DFT results

| Compound | Space group | Method | Formation energy [eV/atom] |
|---|---|---|---|
| MgNaRb13Ge16 | P21/c, No. 14 | HSEsol | -0.2 |
| Be2Y2O5 | P-1, No. 2 | PBE0 | -3.3 |